First-principles data

Compound  Symmetry  Case  Functional  Result
AuRh2Sn2  P4/mbm  -  r²SCAN  σ_abs/V for a small spherical nanoparticle in water at λ = 400–700 nm 13 μm²/μm³; σ_abs/V for a small spherical nanoparticle in water at λ = 700–1350 nm 7.6 μm²/μm³
CmAs  Fm-3m  -  r2SCAN+rVV10  formation energy from the elements -1.62 eV atom⁻¹
anorthite (Al2CaO8Si2)  P-1  -  HSE  theoretical minimum vertical gap between the valence and conduction bands 6.72 eV; theoretical E_gap with SO coupling 6.72 eV
GdNi4Si  Cmmm  -  r²SCAN  Gd 5d projected DOS at the Fermi level (states/eV per Gd atom) 0.46; Gd 4f projected DOS at the Fermi level (states/eV per Gd atom) 0.025; Ni 3d projected DOS at the Fermi level (states/eV per Ni atom) 0.55; Si 3p projected DOS at the Fermi level (states/eV per Si atom) 0.37
La2IrZn5  Cmcm  -  r²SCAN  avg. Bader charge (La) 1.47 e; avg. Bader charge (Ir) -1.57 e; avg. Bader charge (Zn) -0.27 e
CrCsO2P2SSe4  C2  -  HSE  theoretical minimum vertical gap between the valence and conduction bands 0.94 eV
BeCd2O3  Cmc21  -  r²SCAN  bulk-to-shear modulus ratio 3.27; longitudinal sound velocity 5.48 km s⁻¹; transverse wave speed c_T 2.55 km s⁻¹; Debye sound velocity v_D 2.88 km s⁻¹; T_D 373 K; κ_ph,min 1.1 W/(m·K)
Cu2Ni3Se8  C2/m  -  r²SCAN  Re ε_r at 633 nm wavelength -5.3; dielectric loss factor ε″ at 633 nm wavelength 20
Cl6CrKSr  P-31c  -  r2SCAN+U+rVV10  formation energy from the elements -2.05 eV atom⁻¹
Cu5Mn2O10  P-1  -  r2SCAN+U  average electron effective mass 7.40 m₀
Cu6GaGe  Pmm2  -  r²SCAN  shear modulus G 54.3 GPa; elastic modulus 145 GPa; transverse contraction ratio 0.34; volumetric mass density 8.87 g/cm³; bulk modulus (K) 147 GPa; universal anisotropy 0.08
Ba5Zn3  P4/mmm  -  r2SCAN+rVV10  electron occupation of the 5p subshell per barium atom 6.0; Ba 5p-band center vs. E_F (occupied states) -14.26 eV; electron occupation of the 3d subshell per zinc atom 10; Zn 3d-band center vs. E_F (occupied states) -7.14 eV
AmN2O2Si2  P1  -  r²SCAN  atomic volume 13.0 Å3/atom
RuSb2Zr5  I4/mcm  Ru-99 Mossbauer data  r²SCAN  δ_IS (Ru, rel. to Ru metal) 0.22 mm/s; e²qQ for Ru -0.49 mm/s; EFG tensor eigenvalue V_zz for Ru -6.28 ×10²¹ V/m²; EFG asymmetry (Ru) 0.00
AgIn2Sr  Cmcm  -  r²SCAN  EFG tensor eigenvalue V_zz for Sr 2.98 ×10²¹ V/m²; EFG asymmetry (Sr) 0.22; magnitude of C_Q(Sr) 21.9 MHz; highest nuclear quadrupole resonance frequency of strontium 3.64 MHz; EFG tensor eigenvalue V_zz for Ag -3.19 ×10²¹ V/m²; EFG asymmetry (Ag) 0.99
Al2Sc3Zn  P4/mmm  -  r²SCAN  magnitude of C_Q(Al) 2.72 MHz; highest nuclear quadrupole resonance frequency of aluminum 0.817 MHz
tetragonal O4PrV  I41/amd  -  r²SCAN  magnitude of C_Q(O) 1.22 MHz; highest nuclear quadrupole resonance frequency of oxygen 0.349 MHz
Cs2F12In3K  R-3m  -  r²SCAN  conduction-band density-of-states effective mass 0.61 m₀; effective density of states in the conduction band at 300 K 1.2e+19 per cm³; spacing of the two lowest CBs 2.81 eV; hole effective mass 11 m₀; hole density-of-states effective mass 19 m₀; effective density of states in the valence band at 300 K 2.1e+21 per cm³
CrMg3N3  P63/mmc  -  r²SCAN  average electron effective mass 1.80 m₀
Sr2Cu4GaSn3  P-4m2  -  r²SCAN  Fermi-level DOS including spin-orbit effects 0.41 per eV per atom
Au4Ga2Sn  Cmmm  -  r²SCAN  Bader volume averaged over Au sites 22.2 Å³; Bader volume averaged over Ga sites 13.4 Å³; Bader volume averaged over Sn sites 21.2 Å³
Cl6Li2MnSr  R3  -  r2SCAN+U  absolute difference between majority- and minority-spin VBM energies 0.73 eV; absolute difference between majority- and minority-spin CBM energies 0.23 eV
C16H6F10N2  P-1  -  HSE  theoretical bandgap 3.46 eV
F4O2RbRe  P-421m  -  r2SCAN+SOC  spin splitting of the valence band 0.00 meV; conduction-band spin splitting 77 meV